DFT results

* gaseous Ti(NMe2), name: (dimethylamido)titanium: ωB97X-D3(BJ) (remark: a ground state's spin is unsure) Ti–N interatomic distance 1.924 Å
* gaseous Ti(NMe2)(OH)2⁺, singlet, cation of: (dimethylamido)dihydroxotitanium: ωB97X-D3(BJ) Ti–N interatomic distance 1.806 Å, distance from central Ti to ligand O 1.756 Å, ∠N–Ti–O 114 deg, angle between two Ti–O bonds 132 deg
* the first transition state in the aqueous cleavage of the Ti-N bond of Ti(OH)3-NH2 (a cluster model of the oxidised surface of a nitride of Ti) by HO2⁻ (keeping its O-O bond), 3 further explicit waters, etchant at 1 mol/L, a path on which the metal first binds the new group; at this point: Ti-O forms: B3LYP-D4/C-PCM Ti–N(leaving group) distance 2.210 Å, imaginary-mode frequency νi (magnitude) 60 cm⁻¹, incipient Ti–O bond length 3.360 Å, ∠(incoming group···central atom–leaving group) 71 deg
* third transition state in the aqueous cleavage of the Ti-N bond of Ti(NH2)3-NHTi(NH2)3 (a cluster model of a nitrogen-rich nitride of Ti) by H2O2 (keeping its O-O bond), 3 further explicit waters, etchant at 1 mol/L, a path on which the metal first binds the new group; at this point: Ti-N breaks: B3LYP-D4/C-PCM Ti–N(leaving group) distance 2.787 Å, imaginary-mode frequency νi (magnitude) 121 cm⁻¹
* second transition state in the aqueous cleavage of the Ti-N bond of Ti(OH)3-NHTi(OH)3 (a cluster model of the oxidised surface of a nitride of Ti) by NH3, 3 further explicit waters, etchant at 1 mol/L, a path on which the metal first binds the new group; at this point: Ti-N breaks: B3LYP-D4/C-PCM Ti–N(leaving group) distance 3.249 Å, imaginary-mode frequency νi (magnitude) 85 cm⁻¹
* the intermediate in the aqueous cleavage of the Ti-N bond of Ti(OOH)(OH)2-NHTi(OH)3 (a cluster model of titanium nitride in peroxide) by HF with H3O⁺, 3 further explicit waters, etchant at 1 mol/L, its parts already together, a path on which the metal first binds the new group; at this point: with the bond whole and a new group other than water on the metal: B3LYP-D4/C-PCM Ti–N(leaving group) distance 2.224 Å, internuclear separation R(Ti–F) of the new bond 1.843 Å, angle subtended at the central atom by the added group and the leaving group 170 deg
* third transition state in the aqueous cleavage of the Ti-N bond of Ti(OOH)(OH)2-NHTi(OH)3 (a cluster model of titanium nitride in peroxide) by HO2⁻ (keeping its O-O bond), 3 further explicit waters, etchant at 1 mol/L, a path on which the metal first binds the new group; at this point: Ti-O forms and H transfer: B3LYP-D4/C-PCM Ti–N(leaving group) distance 2.103 Å, imaginary-mode frequency νi (magnitude) 669 cm⁻¹, incipient Ti–O bond length 2.028 Å, ∠(incoming group···central atom–leaving group) 86 deg